{"formula": "interstitial O near the monoclinic HfO2(001)/amorphous SiO2 interface", "case": "0.1 Å from interface 2 in a-SiO2, bonded to 2 Si for q = 0 and to 2 Si for q = -2", "xc": "hybrid DFT (HSE06)", "remark": "one site in one model; the defect moves or rebonds away from this site; its depth differs with its charge; this method missed its lab check", "isotropic 17O hyperfine parameter at the most spin-polarized atom in charge state -1 [MHz]": -32.9}